Simulation summary

GaInMg5 (No. 123); r2SCAN; real part of the dielectric function at 633 nm -25; optical dielectric constant (imaginary part, 633 nm) 24
Ir3Sr4C5 (No. 12); r2SCAN; real part of the dielectric function at 633 nm 4.3; optical dielectric constant (imaginary part, 633 nm) 6.8